Computed values

We ran PBE+D3(BJ) on rhombohedral Al2SSe (space group R3m) (+1.2% biaxial strain parallel to (0001)) and found that its hole mass (harmonic mean over directions) is 0.500 m_e, its energy relative to the unstrained cell is 2.386 meV/atom and its mean in-plane stress, positive in tension is 1.417 GPa.
When orthorhombic potassium yttrium nickel oxide (K3YNi2O6) (space group Pnnm) is calculated with PBE+U, the formation energy is -1.79 eV per atom.
We ran PET-OMAD-S+D3(BJ) (machine-learned potential) on orthorhombic Cu3S2Se2V (space group Cmm2) (+2.4% biaxial strain parallel to (010)) and found that its energy relative to the unstrained cell is 5.568 meV/atom and its mean in-plane stress, positive in tension is 1.964 GPa.
We ran DFT (PBEsol) on trigonal C2NbSi2Sn (space group P3m1) and found that its density is 5.512 g/cm³, its mean distance to the nearest neighbour is 2.028 Å, its lattice constant a is 3.151 Å, its lattice constant c is 10.22 Å and its mean distance from the Nb site to its 3 nearest neighbours is 2.644 Å.